Computed values

Crystal & Symmetry & Functional & Remark & E$_f$ [eV/atom] \\
\hline
Fe$_4$ZnGa$_3$Al$_4$ & Imm2 & HSE06 & doubtful: it includes the strain energy of another functional's geometry & 0.16 \\
MgCd$_3$S$_2$Te$_2$ & Fmm2 & LDA & - & -0.63 \\
LuMgNO & P4/mmm & LDA & doubtful: it includes the strain energy of another functional's geometry & -2.51 \\